r2SCAN meta-GGA predicts that an interstitial nitrogen atom paired with a substitutional phosphorus atom on the ruthenium site in hexagonal Ru (P63/mmc, hexagonal) (96-site cell, d_pair = 3.50 Å, 1 host neighbor in common, CN(N–Ru) = 6) has an off-center displacement of P of 0.20 Å.